Calculated properties

Ru(acac)2(CO)2 adsorbed on Ru(0001) precovered with 12.6 Si per nm², 1.59 nm² cell, acac: acetylacetonate | rev-vdW-DF2 (remark: the surface itself rearranges; an adsorbed state may be short-lived; the layer has a lower arrangement that the search missed; the search may have missed a lower arrangement of the layer) | net atoms-in-molecules (AIM) charge of the adsorbate: -0.09 e | work function shift upon adsorption: -0.33 eV | largest harmonic frequency of the adsorbed species: 3108 cm-1
substitutional Nb on one Si site 6.1 Å below the Si-terminated CoSi<sub>2</sub>(111) surface | BEEF-vdW on rescaled rev-vdW-DF2 geometries (remark: the same calculation in rev-vdW-DF2 missed its lab check on pure metals; the thin clean slab is slightly more stable with its upper planes slid) | substitutional energy of Nb at the Si site (μ_Nb and μ_Si from the pure solids): 0.50 eV
hydroxylated α-Al<sub>2</sub>O<sub>3</sub>(0001) (15.3 bridging OH/nm²), band of the C-H stretch of CH bonded to two C and Hf (the higher in wavenumber of 2 such; 4 modes per cell) at the reacting site after the step O-H* + Hf(MeCp)2Me(OMe) → O-Hf(MeCp)2(OMe)* + CH4, simulation cell of 1.4 nm² | r2SCAN+rVV10 (remark: such values missed their lab check in r2SCAN+rVV10; the product may have lower forms) | intensity-weighted band center in the harmonic approximation: 3220 cm-1 | anharmonicity-corrected wavenumber (Morse model): 3093 cm-1 | harmonic frequency of the deuterated isotopologue (D replacing H): 2389 cm-1
amorphous In-Ga-Zn-O (In:Ga:Zn = 2:3:1), O atom (neighbours Ga at 1.81 Å (which has 3 O), Ga at 1.86 Å (4 O), In at 2.23 Å (6 O); 3.09 Å from the defect) at an O vacancy (charge +1; the missing O was bonded to 2 In and 2 Ga; nearest metals Ga at 1.9 Å, In at 2.0 Å, In at 2.6 Å, Ga at 2.7 Å and Zn at 3.0 Å) | HSE06 on r2SCAN geometries (remark: a learned potential made the glass; this form is never the stable one in HSE06) | integrated s spin density within the atom's PAW sphere: 0.007 electrons | on-site p spin magnetisation within the PAW radius: 0.081 electrons
C_3≡Si• defect near the interface of SiO<sub>2</sub> on the polar faces of 4H-SiC, 0.8 Å into the 4H-SiC from interface 1, the Si face, (0001), of 4H-SiC against SiO2, total charge 0, reaction: Si• + HF → Si-F + H | LC-ωPBE (remark: one path at one site in one model; the released atom ends up bonded, not free; not checked against measurements) | total-energy change from initial to final state: -1.91 eV
diamond (carbon), vacancy–H defect pair (V<sub>C</sub>–H<sub>i</sub>), charge 0, spin 3/2, about C3v symmetry, nucleus: C with 4 C at 1.53 to 1.55 Å, 2.39 Å from the atom with the most spin, mean of 9 alike | PBEsol on HSE06 geometries (remark: a state with opposed spins is lower; not HSE06's ground state) | ¹³C isotropic hyperfine parameter a<sub>iso</sub>: 10.8 MHz | dipolar ¹³C hyperfine coupling constant T (A∥ = a<sub>iso</sub> + 2T): 1.89 MHz | net spin within the atom's Voronoi cell: 0.043 electrons
CH<sub>3</sub>NH<sub>2</sub>(a) → CH<sub>2</sub>NH<sub>2</sub>(a) + H(a) on the Mo(110) facet | harmonic transition-state theory on rev-vdW-DF2 (remark: this method missed its lab check on barriers) | log10 k<sub>fwd</sub> (s⁻¹) at 200 °C: 6.3 | log10 k<sub>fwd</sub> (s⁻¹) at 300 °C: 7.3 | log10 k<sub>fwd</sub> (s⁻¹) at 400 °C: 8.0 | log10 of the reverse reaction rate per site in s⁻¹ at unit coverages and 300 °C: 1.9 | log10 of the probability of reaction per surface impingement from the gas at 300 °C: 0.0
zinc blende SiGe, Si-site vacancy (V<sub>Si</sub>), an ordered alloy, charge -3, spin 1/2, about C2v symmetry, nucleus: Si with 4 Ge at 2.40 to 2.43 Å, 2.43 Å from the atom with the most spin, mean of 4 alike | HSE06 (remark: the isotropic part lacks core polarization) | ²⁹Si HFC A<sub>xx</sub> (principal value of smallest magnitude): -1.55 MHz | ²⁹Si A-tensor principal component of second-largest magnitude: -2.66 MHz | largest-magnitude principal component of A(²⁹Si): -6.83 MHz